DFT results

ordered BaSe$_{0.8}$S$_{0.2}$ [Immm, no. 71], F at the Se position, 4j position, fractional coordinates 0.5, 0, 0.3, at the defect's most favourable allowed chemical potentials / r2SCAN+rVV10 with HSE06 band edges / energy of defect formation with the Fermi level at the gap centre -0.42 eV
ordered Sn$_{0.5}$Ge$_{0.5}$O$_2$ [I4$_1$md, no. 109], antisite Ge on the Sn sublattice, in the growth environment that most promotes this defect / r2SCAN with HSE06 band edges / energy of defect formation with the Fermi level at the gap centre -0.07 eV
SrCu2GeS4 [P3221], Sr on Cu's site, in the growth that favours it most / r2SCAN with HSE06 band edges (remark: further charges may be stable) / energy of defect formation with the Fermi level at the gap centre 2.19 eV
Al$_5$Bi$_3$O$_{12}$ [Ia-3d, no. 230], Bi self-interstitial, in the growth environment that most promotes this defect / r2SCAN with HSE06 band edges / energy of defect formation with the Fermi level at the gap centre 6.89 eV
Sr2Bi2O7 [Imma], Sr on Bi's site, site 4d at 0.25 0.25 0.75, in equilibrium with the phases into which the crystal would decompose / r2SCAN with HSE06 band edges (remark: further charges may be stable) / energy of defect formation with the Fermi level at the gap centre 4.60 eV
Al7BN8 [Cm], Mg on Al's site, site 4b at 0.34 0.24 0.17, in the growth that favours it most / r2SCAN with HSE06 band edges (remark: further charges may be stable) / energy of defect formation with the Fermi level at the gap centre 0.45 eV
w-aluminum nitride, Sb at the Al position, in the growth environment that most promotes this defect / r2SCAN with HSE06 band edges / energy of defect formation with the Fermi level at the gap centre 4.30 eV
Al$_7$N$_8$Y [Cm, no. 8], O at the N position, 4b position, fractional coordinates 0.03, 0.27, 0.2, optimal growth conditions for forming the defect / r2SCAN with HSE06 band edges / energy of defect formation with the Fermi level at the gap centre -0.10 eV